When YMo4N5 (space group Pbcm) (no spin) is calculated with r²SCAN, the density is 7.44 g/cm³, the cohesive energy is 5.89 eV/atom and the states at Fermi level is 0.236 per eV per atom. We ran r²SCAN on LaCo4Ru(100) surface (space group Cmmm) and found that its work function is 3.81 eV. We ran HSE06 on Hf2GeN4 (space group Pnma) and found that its theoretical band gap is 2.97 eV. We ran r2SCAN+rVV10 on Co2Sb2Se5 (space group Pmn21) and found that its density is 6.85 g/cm³, its energy above competing phases is 99 meV/atom, its cohesive energy is 3.46 eV/atom and its states at Fermi level is 0.39 per eV per atom. When C26H26O2N10S14 (space group P-1) is calculated with r2SCAN+D4, the volume is 12.3 Å³/atom. When Li4Ni3Sn3Nb2O16 (space group Cm) is calculated with r2SCAN+U, the energy of formation is -2.14 eV/atom. We ran r2SCAN+rVV10 on Hf2Si3Bi2 (space group P21/c) and found that its density is 9.47 g/cm³, its energy above competing phases is 90 meV/atom, its cohesive energy is 5.12 eV/atom and its states at Fermi level is 0.33 per eV per atom. When the (111) surface of Cs2Mg2Be3F12 (space group P213) is calculated with r²SCAN, the surface energy is 0.72 J/m2. We ran r²SCAN on ScZn2Ga (space group Pnma) and found that its density is 6.22 g/cm³, its energy above competing phases is 24 meV/atom, its cohesive energy is 2.90 eV/atom and its states at Fermi level is 0.22 per eV per atom. We ran r²SCAN on La2TiAu4O2 (space group Cmce) and found that its energy of formation is -1.64 eV/atom. We ran r2SCAN+rVV10 on LaAl3Te6 (space group Cc) and found that its volume is 33.5 Å³/atom. When V2OCl4 (space group C2/m) is calculated with r2SCAN+U+rVV10, the energy of formation is -1.75 eV/atom. When PtInS4 (space group P21/m) is calculated with r2SCAN+rVV10, the density is 5.60 g/cm³, the energy above competing phases is 29 meV/atom and the cohesive energy is 4.03 eV/atom. We ran r²SCAN on TaAu2 (space group P6/mmm) and found that its energy of formation is -0.06 eV/atom. We ran r²SCAN on SrGeO2 (space group P21) and found that its volume is 16.4 Å³/atom. When Cs8VAs14O3F(10-1) surface (space group P1) is calculated with r2SCAN+rVV10, the surface energy is 0.16 J/m2. When IrO(AsO4) (space group Pnma) is calculated with r2SCAN+rVV10, the theoretical band gap is 0.00 eV. When Ni2Pd6B (space group Pmmm) is calculated with a learned potential, on a structure that the potential relaxed and DFT didn't, the volume by a learned potential, on a structure that it relaxed and DFT didn't is 13.08 Å³ per atom, the formation energy by a learned potential, on a structure that it relaxed and DFT didn't is -0.121 eV per atom and the energy above rivals by a learned potential, on a structure that it relaxed and DFT didn't is 37 meV per atom. We ran HSE06 on YB3O6 (space group Ibam) and found that its theoretical least direct gap is 7.20 eV. We ran r²SCAN on Sc3VO (space group P4/mmm) and found that its energy of formation is -1.22 eV/atom. We ran r2SCAN+rVV10 on Ga3Se4 (space group P-43m) and found that its net moment is 0.00 μB/atom. When SrSnC (space group P21/c) is calculated with r²SCAN, the energy of formation is -0.47 eV/atom. We ran r²SCAN on Ba3Y2Ir2O12 (space group Pn-3m) and found that its gain of the lowest order found, collinear or not, over the try's own is 6.6 meV per magnetic atom, its gain of a non-collinear order with the crystal held is 2.9 meV per magnetic atom, its angle between the nearest spins that lie on no one line is 123 °, its gain of a non-collinear order over the lowest collinear one is 2.8 meV per magnetic atom, its gain of a non-coplanar order over the lowest flat or collinear one is 2.8 meV per magnetic atom and its magnetisation with spins free to turn is 0.00 T. When Fe5ZnAl9 (space group I4) is calculated with r²SCAN, the volume is 12.7 Å³/atom. When CoTi2WN5 (space group Cmc21) is calculated with r²SCAN, the net moment is 0.00 μB/atom. When MgFeTe2 (space group P-3m1) is calculated with r²SCAN, the density is 5.67 g/cm³, the energy above competing phases is 178 meV/atom and the cohesive energy is 3.15 eV/atom. When BaSr5As3 (space group P1) is calculated with r²SCAN, the largest atomic moment is 0.20 μB, the magnetisation is 0.00 T and the lead of parallel spins over the best other order is -59 meV per magnetic atom. We ran r²SCAN on Y3HfPt4PbBi3 (space group P-42m) and found that its density is 11.66 g/cm³, its energy above competing phases is 17 meV/atom, its cohesive energy is 5.32 eV/atom and its states at Fermi level is 0.01 per eV per atom. We ran r²SCAN on LiZn2ScS4 (space group P-3m1) and found that its net moment is 0.00 μB/atom. When K5SiN3 (space group P-1) is calculated with r²SCAN, the density is 1.38 g/cm³, the energy above competing phases is 29 meV/atom, the cohesive energy is 2.99 eV/atom and the states at Fermi level is 0.22 per eV per atom. We ran r2SCAN+U on SrCuFeO3 (space group P4/nmm) and found that its volume is 13.1 Å³/atom. We ran r²SCAN on CoScO3 (space group Pnma) and found that its shear modulus is 118 GPa and its Young's modulus is 303 GPa.